Calculated properties

Q: What does r2SCAN+rVV10 give for Ga2TeS2 in Cc, no. 9 (calculated at 600 K)?
A: The frequency below which phonons contribute 50% of κL is 31 cm^-1 and the frequency below which phonons contribute 90% of κL is 65 cm^-1.